Calculations on cleavage along a (100) plane doped with Te at Cu sites in copper (Fm-3m) (3.92 Te per nm² or 1 per 4 primitive cells of the plane, neutral cell, cut between atomic planes 1.79 Å apart) with r2SCAN+rVV10 on r2SCAN geometries (remark: the same calculation in r2SCAN missed its lab check) yield an E_seg per Te atom (bulk → relaxed cleavage surface, negative values weaken cohesion) of -2.75 eV and a relative change in relaxed W_sep vs. the pure crystal of -42.3 %.